DFT results

formula	symmetry	case	functional	remark	result	experiment
wurtz-stannite Cu₂CdSiS₄	-	point defect Zr_Cd, 1 in 4	MS-PBEl	-	calculated largest spacing between adjacent energy levels near the Fermi level 1.506 eV; calculated energy of the lowest unoccupied state relative to the highest occupied state 0.102 eV	undoped Cu2CdSiS4 (orthorhombic, Pmn21): band gap = 2.45 eV
Zr₂Nb₂Pd	I4/mmm	(101) face, 13.1 Å film	BEEF-vdW	doubtful: it includes the strain energy of another functional's geometry	E_surf 2.21 J m⁻²	-
ordered Ga₀.₅Al₀.₅Se	-	point defect Bi_Se (next to 3 Ga) in a sheet, 12.5% Bi	GGA-PBEsol	doubtful	electron work function 4.91 eV	-
Rh₅GaS₈	I4̄m2	point defect Oᵢ×, 28-atom cell, from the pure elements	MS-B86bl	doubtful: it includes the strain energy of another functional's geometry	formation enthalpy -0.90 eV	-
ordered TaPtSi₀.₂₅Ge₀.₇₅	Pm	-	HISS+SOC	-	calculated energy gap 0.00 eV	-
Sr₂Cu₃ZnSn₄	C222	point defect In_Sn (site 1 of 3), 1 in 12	r2SCAN+SOC	-	density of states within about 0.4 eV of the Fermi energy 0.342 states/eV per atom	-
Pb3Sn2Se2Te3	C2/m	(110) surface, 8.3 Å film	MVS	-	calculated Eg^dir 1.111 eV	-
Zr₄N₄At₃I	Fmm2	-	HSE06+D3	-	mass per unit volume 6.436 g/cc; average nearest-neighbor distance 2.434 Å; a-axis length 7.517 Å; unit-cell parameter b 8.190 Å; cell length c 19.74 Å; mean interatomic distance between astatine and its 2 nearest neighbouring atoms 3.043 Å	-
Mg4B15Ge	P1	far pair	r2SCAN+rVV10	doubtful: the reference from which the result counts may be unsound	pair binding energy (negative = bound) -1.680 eV	-
Au₃Ag₆In₂	C2/m	(001) face, 10.1 Å film	r²SCAN	-	average nearest-neighbor distance 2.818 Å; slab thickness d between the centres of the outermost atoms 8.964 Å; minimum interatomic distance 2.784 Å	-
Mg₈LaAg₄	I4/mmm	point defect V_Mg× (14-fold site), 52-atom cell, from the pure elements	PET-OMat-S (machine-learned potential)	-	formation enthalpy 1.03 eV	-
Fe₄NiGa₂	R3̄m	point defect Ni_Fe× (next to 7 Fe, 4 Ga and 3 Ni), 28-atom cell	HSE	-	density of states within about 0.4 eV of the Fermi energy 0.338 states/eV per atom; spin polarization P close to the Fermi level -35.37 %; net spin magnetic moment per cell 43.49 μB; largest atomic spin magnetic moment 3.069 μB	-
Y₂AuP₂O	C2/m	(110) face, 11.5 Å film	HSE	doubtful: it includes the strain energy of another functional's geometry	E_surf 1.17 J m⁻²	-
SrGeBr4	C2	-	LDA	-	calculated largest spacing between adjacent energy levels near the Fermi level 2.871 eV; calculated energy of the lowest unoccupied state relative to the highest occupied state 2.871 eV	-
eulytine (bismuth orthosilicate)	-	point defect Nb_Bi, 1 in 8	DD-PBE0	-	calculated energy of the lowest unoccupied state relative to the highest occupied state 2.626 eV; net spin magnetic moment per cell 2 μB; largest atomic spin magnetic moment 1.503 μB	-
ordered Cd₀.₈Zn₀.₂S	Cm	point defect Ga_Cd (site 4 of 4), 1 in 12	r²SCAN	-	a-axis length 7.055 Å; unit-cell parameter b 4.076 Å; cell length c 16.91 Å; mean dopant-site bond length (CN = 4) 2.333 Å; ΔV_atom/V_atom -0.424 %	-